Task: estimate the ωB97M-V//ωB97X-D3(BJ) result for the gas-phase dissociative ionization e⁻ + RuH(iPr-amd)(CO)2 → Ru(iPr-amd)(CO)2 + H⁺ + 2 e⁻ (iPr-amd: N,N'-diisopropylacetamidinato) (remark: not checked against measurements).
Answer: thermochemical onset at 0 K 16.26 eV

Task: estimate the rev-vdW-DF2 result for Ti(NMe2)4 adsorbed on bare Pt(111) (coverage 0.94 per nm², intact).
Answer: shortest Ti-Pt bond length between adsorbate and surface 2.75 angstrom

Q: What does HISS give for interstitial hydrogen near the Si3N4/Si(111) heterointerface (4.1 Å into the Si from interface 2, bonded to 2 Si at charge +1, bonded to 1 Si at charge -1) (remark: one site in one model; its depth differs with its charge; the same calculation in HSE06 missed its lab check)?
A: The effective U for charge state 0 is 0.17 eV.

Task: estimate the DFT-r2SCAN result for a Hf_{Ti} center in cubic RuTi (space group Pm-3m, cubic).
Answer: Hf Bader charge 1.53 e, atomic magnetic moment of hafnium 0 μ_B, V_rel 5.2 Å^3, minimum Hf-Ru distance 2.70 angstrom and minimum Hf-Ti distance 3.10 angstrom

Task: estimate the one-shot HSE06 on r²SCAN+rVV10 orbitals and geometries result for an M-phase (P21/c) Hf0.5Zr0.5O2 (001) film with 6 layers of metal ions and vacuum on both sides (Hf and Zr in alternate planes, 2×1 cell, bare, doped with 2 N for O and 1 O vacancy per 53 Å² cell, dopants in the middle layers) (remark: not checked against measurements; the doped film is only metastable).
Answer: E_sol (NH3 in, H2O out) 2.989 eV per N

Task: estimate the RPBE//r²SCAN+rVV10 result for the removal of one surface atom as GeCl4(g) on Ge(111), with one H on each top Ge atom, after adsorbing 4.8 HCl per nm² (1.25 nm² cell) (remark: not checked against measurements; a rebuilt layer, which a real surface needn't reach; an upper bound).
Answer: energy of removal at the most favourable site found, using surface ligands where any are needed 2.07 eV

Task: estimate the transition-state theory on PBEsol with r²SCAN+rVV10's prefactor result for a single manganese adatom at the B-type step edge, with its triangular microfacet, on iridium (111) (remark: the same calculation in r2SCAN+rVV10 missed its lab check on barriers; the prefactor is assumed, and may be tenfold off).
Answer: exchange-mediated step-descent rate per path, 25 °C 0.0010 s⁻¹, exchange-mediated step-descent rate per path, 100 °C 1.3 s⁻¹, exchange-mediated step-descent rate per path, 250 °C 4200 s⁻¹ and exchange-mediated step-descent rate per path, 400 °C 370000 s⁻¹

Q: What does PBEsol on rescaled r²SCAN geometries give for C bound to the Zr vacancy in hexagonal zirconium boride (ZrB2) (space group P6/mmm, hexagonal) (C next to 3 B, host B displaced off the lattice sites, including the vacancy's formation, C taken from CH4 with release of H2, removed Zr referred to the pure element) (remark: not checked against measurements)?
A: The solution energy E_sol excluding zero-point energy is 9.79 eV and the impurity solution energy after r2SCAN zero-point correction is 9.24 eV.

Task: estimate the DFT-r2SCAN result for the (011) facet of orthorhombic platinum monosilicide (PtSi) (space group Pnma, orthorhombic) (MnP-type structure, axes b < a < c, 15.4 Å slab, relaxed in the 1×1 cell, cut between atomic planes 1.03 Å apart, with Si outermost on both sides, for the Pt atom 1.13 Å below the outermost atom) (remark: in r2SCAN the structure is unstable, or nearly so, even before it's strained).
Answer: outward displacement from the ideal bulk position -0.01 angstrom, magnitude of the lateral shift from the unrelaxed bulk position 0.18 angstrom, Bader charge -1.04 e and minimum Pt-Si distance 2.42 angstrom

Q: What does r²SCAN+rVV10//rev-vdW-DF2 give for the reaction 2 MoOCl4(g) + 4 NH3(g) → Mo2N(s) + 3/2 N2(g) + 8 HCl(g) + 2 H2O(g) (remark: this method missed its lab check, putting depositions too far uphill)?
A: The ΔE_rxn (electronic) is 4.24 eV, the ΔrG at 200 °C, pi = 1 bar for every gas is -0.09 eV, the ΔrG at 300 °C, pi = 1 bar for every gas is -0.81 eV and the ΔrG at 400 °C, pi = 1 bar for every gas is -1.54 eV.

Task: estimate the optB88-vdW//rev-vdW-DF2 result for the dissociation of adsorbed Si2Cl6 into adsorbed SiCl2SiCl3 and adsorbed Cl on the Si-terminated (011) surface of IrSi (b < a < c setting) precovered with 10.2 P per nm² (1.57 nm² cell) (remark: the same calculation in rev-vdW-DF2 missed its lab check on clean surfaces' barriers; the saddle has no imaginary mode on a rigid slab; DFT didn't follow the whole path).
Answer: activation barrier relative to the adsorbed reactant 0.67 eV and apparent activation energy relative to the gas-phase reactant -0.07 eV

Q: What does DFT-r2SCAN give for an As_{O} center in m-zirconium(IV) oxide (on the O site with 3 Zr neighbours at a mean 2.09 Å, net spin 1 μB at charge +6 and 0 μB at charge +5, in a metastable form at charge +5) (remark: it has rearranged away from the named sites; one charge is never the lowest (negative U); an unsure charge correction; the host also self-traps holes; such barriers missed their lab check, and real ones can be far lower)?
A: The hole capture barrier Eb (classical, CCD, initial charge state q = +5) is 0.15 eV.

Task: estimate the DFT-HSE06 result for the As_{C}–Be_{C} pair in cubic carbon (C) (space group Fd-3m, cubic) (in its lowest form at each charge).
Answer: charge-state transition level (+/0) referenced to the VBM 1.65 eV, pressure dependence of the (+1/0) level above EV, d(ET − EV)/dP 12 meV/GPa and d[EC − ε(+1/0)]/dP -7 meV/GPa

Task: estimate the B3LYP-D4/C-PCM with no outer waters result for Pd(HSO4)(H2O)3⁺ (aq) (square planar, singlet, ligand bound by 1 sulfuryl O, protonated at sulfuryl O; ligand, in any protonation state: sulfate).
Answer: highest harmonic vibrational frequency 3764 cm^-1

Q: What does ωB97M-V//ωB97X-D3(BJ) give for the gas-phase reaction Al(CH3)3 + Si(OH)3(Si(OH)3) → Al(Si(OH)3)(CH3)2 + Si(OH)3(CH3) (second reactant: a molecular model of an oxygen vacancy, which is an Si-Si bond; surface modeled: silica) (remark: not checked against measurements; another of the model's groups binds in the highest saddle, which may lie too low)?
A: The 298 K enthalpy of the transition structure for elementary step 2 of 2 on the singlet PES relative to infinitely separated reactants is -41.7 kJ/mol.

Task: estimate the r²SCAN on r²SCAN+rVV10 geometries result for a 180° domain wall on (11-20) in wurtzite-type GaN containing a N vacancy (the armchair inversion boundary, charge +1, one defect per 114 Å² of wall, wall moving held flat) (remark: not checked against measurements; uncorrected for its images' field, which can attract the wall).
Answer: energy barrier for the DW to step through the point defect, easy direction of motion 1.974 eV, Ea for the wall step through the defect, harder direction 1.974 eV, overall barrier to wall passage through the defect, lower-barrier direction 2.555 eV and overall energy barrier for the domain wall to pass the defect, harder direction 2.555 eV